With optB88-vdW//rev-vdW-DF2, we obtain for MoOCl₄* → MoCl₄* + O* on H-precovered, Si-terminated tetragonal MoSi₂(112) (7.3 H/nm²) (supercell area of 1.24 nm²) (remark: the same calculation in rev-vdW-DF2 missed its lab check on clean surfaces' barriers; the barrier may be too high, as the path starts above the reactants' lowest state; the surface itself rearranges; the layer rearranges into a higher form than its reference, and a lower one may exist; the clean surface's value is doubtful) a TS energy shift, covered minus clean surface, gas-referenced of 1.59 eV.

With r2SCAN+rVV10//rev-vdW-DF2, we obtain for the reaction Rh(Me-amd)(CO)2* → Rh(CO)2* + Me-amd* on Rh(111) precovered with 23.5 B per nm² (1.57 nm² cell, Me-amd: N,N'-dimethylacetamidinate) (remark: the same calculation in rev-vdW-DF2 missed its lab check on clean surfaces' barriers; the layer has a lower arrangement that the search missed; the surface itself rearranges; the search may have missed a lower arrangement of the layer; DFT didn't follow the whole path; the slab's lower magnetic state isn't used; it binds differently on the clean surface) a TS energy shift, covered minus clean surface, gas-referenced of 1.50 eV.

With RPBE//rev-vdW-DF2, we obtain for the step SiH₄* + F* -> SiH₃* + HF* on Si-terminated tetragonal WSi₂(112) at 16.9 F per nm² precoverage (supercell area of 1.24 nm²) (remark: the layer has a lower arrangement that the search missed; the surface itself rearranges; the layer rearranges into a higher form than its reference, and a lower one may exist; may include a further rebuilding of the surface) a TS energy shift, covered minus clean surface, gas-referenced of 2.51 eV.

Calculations on the reaction IrF6* → IrF5* + F* on Ir(111) precovered with 21.3 B per nm² (1.03 nm² cell) with optB88-vdW//rev-vdW-DF2 (remark: the same calculation in rev-vdW-DF2 missed its lab check on clean surfaces' barriers; the surface itself rearranges; the search may have missed a lower arrangement of the layer; it binds differently on the clean surface) yield a TS energy shift, covered minus clean surface, gas-referenced of -2.53 eV.

With RPBE//rev-vdW-DF2, we obtain for the bond-breaking step MoBr₄* → MoBr₃* + bromine adatom on molybdenum (110) with a preadsorbed NH density of 10.7 nm⁻² (supercell area of 1.12 nm²) (remark: the clean surface's value is doubtful) a TS energy shift, covered minus clean surface, gas-referenced of 3.37 eV.

With optB88-vdW//rev-vdW-DF2, we obtain for the reaction RuH₂(PF₃)₄* → RuH₂(PF₃)₃* + PF₃* on Al-terminated RuAl(100) precovered with 1.9 CH₃CH(CH₂)CH₃ per nm² (supercell area of 1.61 nm²) (remark: the same calculation in rev-vdW-DF2 missed its lab check on clean surfaces' barriers; the clean surface's value is doubtful; further bonds break past the saddle) a TS energy shift, covered minus clean surface, gas-referenced of 0.38 eV.

With r2SCAN+rVV10//rev-vdW-DF2, we obtain for the reaction Co(iPr-amd)2* → Co(CH3CH(CH3)NC(CH2)NCH(CH3)CH3)(iPr-amd)* + H* on Si-terminated CoSi2(111) precovered with 2.0 N(CH3)2 per nm² (1.49 nm² cell, iPr-amd: N,N'-diisopropylacetamidinate) (remark: the same calculation in rev-vdW-DF2 missed its lab check on clean surfaces' barriers; the clean surface was searched harder than the layer; may be bound too weakly, as this method favours another spin; it binds differently on the clean surface) a TS energy shift, covered minus clean surface, gas-referenced of 1.95 eV.

With rev-vdW-DF2, we obtain for the reaction Ru(EtCp)2* → Ru(cyclo[C(CH2CH3)CCHCHCH])(EtCp)* + H* on Ru(10-15) precovered with 5.9 O per nm² (supercell area of 1.69 nm²) (remark: this method missed its lab check on clean surfaces' barriers; the layer rearranges into a higher form than its reference, and a lower one may exist; the search may have missed a lower arrangement of the layer; it binds differently on the clean surface) a TS energy shift, covered minus clean surface, gas-referenced of 1.18 eV.

With r2SCAN+rVV10//rev-vdW-DF2, we obtain for the reaction SiH3CH3* → CH3* + SiH3* on Si-terminated C54-TiSi2(111) precovered with 5.9 I per nm² (1.36 nm² cell) (remark: the same calculation in rev-vdW-DF2 missed its lab check on clean surfaces' barriers; the layer has a lower arrangement that the search missed; DFT didn't follow the whole path; it binds differently on the clean surface) a TS energy shift, covered minus clean surface, gas-referenced of 1.01 eV.

With r2SCAN+rVV10//rev-vdW-DF2, we obtain for SiH₃Cl(ads) → SiH₂Cl(ads) + H(ads) on Me-amd-precovered (3.2 nm⁻²) Co/Si-terminated CoSi(100) (1.56 nm² cell, Me-amd: N,N'-dimethylacetamidinate) (remark: the same calculation in rev-vdW-DF2 missed its lab check on clean surfaces' barriers; the layer has a lower arrangement that the search missed; the surface itself rearranges; the layer rearranges into a higher form than its reference, and a lower one may exist; the slab's lower magnetic state isn't used; the clean surface's cell may differ in width) a TS energy shift, covered minus clean surface, gas-referenced of 0.87 eV.

Calculations on Al(CH₃)₂Cl* dissociation to Al(CH₃)₂* and Cl* on the Al/Ni-terminated NiAl(110) surface at a preadsorbed CO coverage of 8.5 nm⁻² (supercell area of 0.94 nm²) with rev-vdW-DF2 (remark: this method missed its lab check on clean surfaces' barriers; the saddle has no imaginary mode on a rigid slab; it binds differently on the clean surface) yield a TS energy shift, covered minus clean surface, gas-referenced of 0.73 eV.

Calculations on the reaction Si3H8* → SiH3SiH2SiH2* + H* on Si-terminated IrSi(011) (axes b < a < c) precovered with 4.4 PF3 per nm² (supercell area of 1.57 nm²) with optB88-vdW//rev-vdW-DF2 (remark: the same calculation in rev-vdW-DF2 missed its lab check on clean surfaces' barriers; it binds differently on the clean surface; the clean surface's value is doubtful) yield a TS energy shift, covered minus clean surface, gas-referenced of 1.12 eV.

Calculations on the Langmuir–Hinshelwood step MoO₂Cl₂* + Si* → MoO₂Cl* + SiCl* on Si-precovered (8.9 Si per nm²), Si-terminated Mo₃Si(110) (supercell area of 1.35 nm²) with RPBE//rev-vdW-DF2 (remark: the surface itself rearranges; the layer rearranges into a higher form than its reference, and a lower one may exist; a lower path, on which other bonds change too, may exist; further bonds break past the saddle) yield a TS energy shift, covered minus clean surface, gas-referenced of 0.40 eV.

Calculations on the reaction TiCpCl3* → Ti(cyclo[CCHCHCHCH])Cl3* + H* on Al-terminated γ-TiAl(110) precovered with 3.7 CH3CH(CH2)CH3 per nm² (1.37 nm² cell) with RPBE//rev-vdW-DF2 (remark: the surface itself rearranges; may include the slab's own magnetism; the layer rearranges into a higher form than its reference, and a lower one may exist; may include a further rebuilding of the surface; it binds differently on the clean surface) yield a TS energy shift, covered minus clean surface, gas-referenced of 2.67 eV.

With r2SCAN+rVV10//rev-vdW-DF2, we obtain for the reaction SiH₃CH₃* → SiH₂CH₃* + H* on Ni/Si-terminated NiSi(111) with 1.9 dmap (1-dimethylamino-2-propoxide) per nm² preadsorbed (1.54 nm² cell, dmap: 1-dimethylamino-2-propoxide) (remark: the same calculation in rev-vdW-DF2 missed its lab check on clean surfaces' barriers; the layer has a lower arrangement that the search missed; the saddle has no imaginary mode on a rigid slab; the barrier may be too low, as DFT didn't follow the whole path; the clean surface's cell may differ in width; the top lies below the separated reactants or products) a TS energy shift, covered minus clean surface, gas-referenced of -0.11 eV.

With r2SCAN+rVV10//rev-vdW-DF2, we obtain for the elementary step SiCl₄(ads) → SiCl₃(ads) + Cl(ads) on Ni-terminated δ-Ni₂Si(100) (cell axes b < a < c) at Ni precoverage of 22.9 nm⁻² (supercell area of 1.05 nm²) (remark: the same calculation in rev-vdW-DF2 missed its lab check on clean surfaces' barriers; may include the slab's own magnetism; the saddle is mainly another motion than the bond's breaking; the clean surface's value is doubtful; further bonds break past the saddle) a TS energy shift, covered minus clean surface, gas-referenced of -0.25 eV.

Calculations on the reaction Ti(N(CH3)2)2Cl2* → Ti(N(CH3)2)Cl2* + N(CH3)2* on Al-terminated Al3Ti(110) precovered with 5.0 C2H5 per nm² (supercell area of 1.4 nm²) with RPBE//rev-vdW-DF2 (remark: the barrier may be too high, as the path starts above the reactants' lowest state; the saddle has no imaginary mode on a rigid slab; the program warned about an electronic state; the layer rearranges into a higher form than its reference, and a lower one may exist; it binds differently on the clean surface) yield a TS energy shift, covered minus clean surface, gas-referenced of 3.92 eV.

With optB88-vdW//rev-vdW-DF2, we obtain for the SiH₂Cl₂* → SiH₂Cl* + Cl* elementary reaction on Si-terminated PtSi ((011) facet, axes b < a < c) with an Si precoverage of 15.8 per nm² (supercell area of 1.58 nm²) (remark: the same calculation in rev-vdW-DF2 missed its lab check on clean surfaces' barriers; the search may have missed a lower arrangement of the layer; it binds differently on the clean surface) a TS energy shift, covered minus clean surface, gas-referenced of -0.02 eV.

With optB88-vdW//rev-vdW-DF2, we obtain for the reaction Al(CH3)2Cl* → Al(CH3)2* + Cl* on Al/Rh-terminated RhAl(110) precovered with 7.9 CH3 per nm² (1.01 nm² cell) (remark: the same calculation in rev-vdW-DF2 missed its lab check on clean surfaces' barriers; the saddle has no imaginary mode on a rigid slab; the layer rearranges into a higher form than its reference, and a lower one may exist; it binds differently on the clean surface) a TS energy shift, covered minus clean surface, gas-referenced of 3.04 eV.

Calculations on the reaction SiH4* → SiH3* + H* on Si-terminated MnP-type RhSi(011) (axes b < a < c) precovered with 4.4 CH2CHCH2 per nm² (supercell area of 1.58 nm²) with r2SCAN+rVV10//rev-vdW-DF2 (remark: the same calculation in rev-vdW-DF2 missed its lab check on clean surfaces' barriers; the saddle has no imaginary mode on a rigid slab; the saddle is mainly another motion than the bond's breaking; it binds differently on the clean surface) yield a TS energy shift, covered minus clean surface, gas-referenced of 0.86 eV.

Calculations on the reaction CO* → C* + O* on Si-terminated NiSi2(111) precovered with 15.6 Si per nm² (1.15 nm² cell) with r2SCAN+rVV10//rev-vdW-DF2 (remark: the same calculation in rev-vdW-DF2 missed its lab check on clean surfaces' barriers; the barrier may be too high, as the path starts above the reactants' lowest state; the surface itself rearranges; it binds differently on the clean surface) yield a TS energy shift, covered minus clean surface, gas-referenced of -0.66 eV.

Calculations on the splitting of adsorbed N(CH₃)₂ into adsorbed CH₃NCH₂ and one hydrogen adatom on Si-terminated NbSi₂(101̄2) with silicon predeposited at an areal density of 13.7 atoms/nm² (supercell area of 1.53 nm²) with r2SCAN+rVV10//rev-vdW-DF2 (remark: the same calculation in rev-vdW-DF2 missed its lab check on clean surfaces' barriers; the layer has a lower arrangement that the search missed; the surface itself rearranges) yield a TS energy shift, covered minus clean surface, gas-referenced of -0.01 eV.

With rev-vdW-DF2, we obtain for the reaction Cu(P(CH3)3)(acac)* → Cu(acac)* + P(CH3)3* on Al-terminated θ-CuAl2(001) precovered with 16.4 H per nm² (1.83 nm² cell, acac: acetylacetonate) (remark: this method missed its lab check on clean surfaces' barriers; the saddle has no imaginary mode on a rigid slab; the surface itself rearranges; the layer rearranges into a higher form than its reference, and a lower one may exist; may include a further rebuilding of the surface; the clean surface's value is doubtful) a TS energy shift, covered minus clean surface, gas-referenced of 1.87 eV.

Calculations on the reaction AlI3* → AlI2* + I* on Al/Sc-terminated Al3Sc(111) precovered with 2.5 (MeCp) per nm² (supercell area of 2.03 nm²) with optB88-vdW//rev-vdW-DF2 (remark: the same calculation in rev-vdW-DF2 missed its lab check on clean surfaces' barriers; the surface itself rearranges; may include a further rebuilding of the surface; the clean surface's cell may differ in width) yield a TS energy shift, covered minus clean surface, gas-referenced of 0.76 eV.